Calculations on silicon atoms randomly occupying aluminum lattice sites in AlRu (Pm-3m) (Al-site fraction 12%, overall site fraction 6.1/100) with DFT-PBEsol yield a DOS at E<sub>F</sub> of 0.73 states/(eV atom). Calculations on zinc atoms randomly occupying rhodium lattice sites in Rh (Fm-3m) (N<sub>defects</sub>/N<sub>sites</sub> = 12.0/100) with LDA on PBEsol geometries yield a DOS at E<sub>F</sub> of 1.2 states/(eV atom). Calculations on a freestanding 1.24 nm thick membrane with (010) surface orientation, made of Si<sub>2</sub>Ti (Fddd) (shortest axis: a, longest axis: c, atomic layers: 18, termination: Si on both faces (cut 0.72 Å above the next Ti layer), top-face adsorbate: ordered Cl, coverage: 4.9 atoms/nm²) with DFT-r2SCAN yield a DOS at E<sub>F</sub> per conductor atom of 0.369 states/(eV atom). With LDA on PBEsol geometries, we obtain for amorphous solid Ni<sub>36</sub>Al<sub>24</sub>N<sub>40</sub> (melt-quench structure, spins initialised parallel) (remark: some light atoms bonded to each other; its elements have begun to separate, so it may depend on the cell's size; not fully relaxed; a learned potential made the glass) a DOS at E<sub>F</sub> of 0.47 states/(eV atom). Calculations on a free-standing 0.89 nm thick (100) film of TaC (Fm-3m) (4 atomic layers) with PBEsol + non-self-consistent spin-orbit coupling on rescaled r2SCAN geometries yield a DOS at E<sub>F</sub> of 0.307 states/(eV atom). Calculations on amorphous solid Ru<sub>72</sub>Si<sub>18</sub>N<sub>10</sub> (melted and then quenched) with LDA on PBEsol geometries (remark: a learned potential made the glass) yield a DOS at E<sub>F</sub> of 0.82 states/(eV atom). With DFT-PBEsol, we obtain for randomly distributed Ni vacancies in AlNi<sub>3</sub> (Pm-3m) (4% of Ni sites or 2.9 defects per 100 total sites, initial magnetic moments parallel) (remark: any ferromagnetism of this host is weak, and may not be real) a DOS at E<sub>F</sub> of 0.97 states/(eV atom). Calculations on indium atoms randomly occupying silicon lattice sites in CoSi<sub>2</sub> (Fm-3m) (Si-site fraction 4%, overall site fraction 2.9/100) with LDA on PBEsol geometries yield a DOS at E<sub>F</sub> of 0.37 states/(eV atom). Calculations on randomly placed Ga atoms on W sites in W (Im-3m) (3.0 per 100 lattice sites) with r2SCAN on PBEsol geometries yield a DOS at E<sub>F</sub> of 0.39 states/(eV atom). With DFT-PBEsol, we obtain for randomly distributed O interstitials in SiTi (Pnma) (N<sub>defects</sub>/N<sub>sites</sub> = 12.0/100) (remark: a cell changed shape, which a film might not allow) a DOS at E<sub>F</sub> of 0.41 states/(eV atom). Calculations on randomly placed Co atoms on Al sites in Al (Fm-3m) (12.0 per 100 lattice sites, begun with parallel moments) with DFT-PBEsol yield a DOS at E<sub>F</sub> of 0.42 states/(eV atom). With r2SCAN on PBEsol geometries, we obtain for platinum atoms randomly occupying nickel lattice sites in AlNi (Pm-3m) (Ni-site fraction 12%, overall site fraction 6.1/100) a DOS at E<sub>F</sub> of 0.38 states/(eV atom).